| crystal | symmetry | case | theory | remark | result |
|---|---|---|---|---|---|
| hydroxylated α-Al2O3(0001) (15.3 bridging OH/nm²) | - | surface Al atom (bonded to 5 O, and to N of the adsorbate; 0.9 Å below the adsorbate-free surface's top heavy atom) beside the adsorbed product of the step OH* + aniline → NHPh* + H2O, coverage 0.73 per nm² | r2SCAN on r2SCAN+rVV10 geometries | the product may have lower forms | Bader atomic charge q(Al) in the electronic ground state 2.50 e; Al Bader charge (core-hole state, incl. hole charge) 2.96 e |
| wurtzite AlN | P63mc | vacancy of N next to interstitial H, charge -2 | r²SCAN | the vacancy's electrons may be shared out unevenly | q_Bader(Al) averaged over 2 atoms 1.4 Å from the defect center 2.25 e; q_Bader(Al) averaged over 2 atoms 2.5 Å from the defect center 1.15 e; Bader charge of one N atom 2.5 Å from the defect center -2.39 e; q_Bader(N) averaged over 3 atoms 2.6 Å from the defect center -2.40 e; Bader charge of one Al atom 2.6 Å from the defect center 2.39 e; Bader charge of one Al atom 2.7 Å from the defect center 2.40 e |
| bare RuAl(110) | - | surface Al atom (bonded to 6 Ru and 2 Al, and to F of the adsorbate; level with the adsorbate-free surface's top heavy atom; one of 2 alike) beside reacted NF3 (split into N (on Al and Ru) and 3 × F (on Al and Ru)), coverage 1.00 per nm² | r2SCAN on r2SCAN+rVV10 geometries | other products may be lower | Bader atomic charge q(Al) in the electronic ground state 2.03 e; Al Bader charge (core-hole state, incl. hole charge) 0.89 e |